Sr3ScP3 (Pnma) by r2SCAN+rVV10 => elastic constant (C44) 35.4 GPa, elastic constant (C55) 29.8 GPa, elastic constant (C66) 23.9 GPa
C12H14Cl2I4N2Pb (P21/c) by r2SCAN+rVV10 => bulk over shear modulus 2.76, longitudinal sound speed 2.45 km/s, transverse sound speed 1.21 km/s, mean sound speed 1.36 km/s, Debye temperature 162 K, minimum lattice thermal conductivity 0.43 W/(m K)